anisotropic Eliashberg theory in r2SCAN gives GaCaN [P4/nmm] a Tc within anisotropic Migdal-Eliashberg theory at the r2SCAN level of 0.0 K.
r2SCAN+rVV10 gives the (103) face of cadmium silicon diphosphide chalcopyrite a surface energy per unit area of 1.08 J/m^2.
r2SCAN+U gives GeVO(PO4) [P21/c] a formation energy per atom of -2.20 eV/atom.
r2SCAN+rVV10 predicts that the (0001) face of Sn2InCo3 [P6/mmm] has a surface energy per unit area of 1.44 J/m^2.
r2SCAN+rVV10 gives SrZn2As2 [P-3m1] a largest eigenvalue of κ_lat (r2SCAN, phonon BTE, T = 300 K) of 6.57 W/(m·K).
DFT (r2SCAN) gives the (11-20) surface of Li3ScIn4 [R-3m] a surface energy per unit area of 0.77 J/m^2.
linear response in r2SCAN gives AlCo3Ti3 [Cmcm] a λep of 0.42.
hybrid DFT (HSE06) predicts that HfSnO4 [Cmmm] has a calculated minimum direct band gap of 4.15 eV, a calculated density of 8.11 g/cm3 and an energy relative to competing phases of 23 meV atom⁻¹.